Crystal & Space group & Theory & Result \\
\hline
PaHfN2 & P4/mmm & DFT-r2SCAN & shear modulus G 132 GPa; elastic modulus 338 GPa \\
MgSiAs2 (001) covered by SrF2 (110), lattice match 2 & - & r²SCAN+rVV10 & W_sep 0.545 J/m²; minimum interfacial distance 1.90 Å; interfacial dipole -2.30 eV \\